Computed values

## B2 MnRh
r2SCAN results
remark: the magnetic order is undecided
highest magnetic moment on any atom: 3.89 μ_B
net magnetization: 0.00 T
absolute spin polarisation at the Fermi level: 0.0 %
energy gain of the FM state over the most stable alternative spin configuration: -0.6 meV per magnetic atom
lab value: MnRh (tetragonal CuAu (L1_0) type, P4/mmm): ordered moment = 2.3 μB (for Mn, 77 K, neutron diffraction)

## Mg5Mn2Sn2Te3 (#139)
r2SCAN results
highest magnetic moment on any atom: 3.85 μ_B
net magnetization: 0.00 T
absolute spin polarisation at the Fermi level: 0.0 %
energy gain of the FM state over the most stable alternative spin configuration: -45 meV per magnetic atom

## CaTi2O4 (#63), double counting: following, kelvin: 600
PBEsol+DMFT at 600 K results
share of the density of states projected onto magnetic ions at the poorer gap edge in dynamical mean-field theory (0 if there is no gap or a wide band sets it): 0.0 %

## YPdZn (P-62m)
r2SCAN results
cell volume per atom: 19.5 Å³ per atom